DFT results

When interstitial iron diffusion in tungsten (space group Pm-3n, #223) is calculated with r²SCAN (remark: this method missed its lab check), the highest transition-state energy, with the substitutional dopant as the zero of energy is 5.48 eV.